According to r2SCAN+rVV10, a surface W atom (bonded to 10 W, and to F of the adsorbate; level with the adsorbate-free surface's top heavy atom; one of 4 alike) beside reacted NF3 (split into N (on W) and 3 × F (on W)) on adsorbate-free W(110) (0.88 nm⁻² coverage) (remark: other products may be lower) has a shortest W-W bond distance of 2.62 Å, a largest bonded W–W distance of 3.21 Å and a r(W_surf–F_ads) of 2.12 Å.